Calculated properties

LAK on r2SCAN geometries gives an O atom (bonded to 4 In; 3.25 Å from the defect) at an O vacancy holding one H (charge +1; as H on metal; the missing O was bonded to 4 In; nearest metals In at 2.1 Å, In at 2.2 Å, In at 2.6 Å, In at 2.6 Å and In at 3.7 Å) in amorphous oxide with a metal composition of In:Ga:Zn = 3:1:1 (remark: such values missed their lab check; a learned potential made the glass) a C_Q(¹⁷O) of 1.70 MHz. binary-encounter-Bethe (BEB) theory on G0W0 levels//ωB97X-D3(BJ) predicts that gaseous MgClI (name: chloroiodomagnesium) (remark: not checked against measurements) has an electron-impact total ionization cross section (TICS) at 100 eV of 10.5 Å², an electron-impact total ionization cross section (TICS) at 200 eV of 7.62 Å², an electron-impact total ionization cross section (TICS) at 500 eV of 4.17 Å² and an electron-impact total ionization cross section (TICS) at 1000 eV of 2.45 Å². HISS predicts that S on O's site in beta-Ga2O3 (C2/m) (on the O site with 3 Ga neighbours at a mean 1.91 Å, net spin 1 μB at charge +1 and 0 μB at charge 0) (remark: one charge is never the lowest (negative U); such values missed their lab check) has a vertical transition energy for radiative electron capture, initial charge state +1 of 2.63 eV and a vertical optical transition energy for electron ionization at q = 0 of 4.83 eV. optB88-vdW//rev-vdW-DF2 gives the reaction Al(CH3)3* → Al(CH3)2* + CH3* on Al-terminated γ-TiAl(110) precovered with 6.6 I per nm² (1.37 nm² cell) (remark: the same calculation in rev-vdW-DF2 missed its lab check on clean surfaces' barriers; the saddle has no imaginary mode on a rigid slab; the surface itself rearranges; the layer rearranges into a higher form than its reference, and a lower one may exist; may include a further rebuilding of the surface; getting through the layer probably has a higher barrier; it binds differently on the clean surface) a ΔΔE_TS (covered − clean, each vs. gas phase) of 2.38 eV.